Simulation summary

Crystal; Space group; Theory; ΔE_f [eV/atom]
Lu4PbSe3; Pm-3m, no. 221; r²SCAN+rVV10; -1.51